DFT results

Calculations on orthorhombic ordered InP0.25As0.5Sb0.25 (#65) with PET-OMat-S (machine-learned potential) yield a cell volume per atom of 24.4 Å3/atom.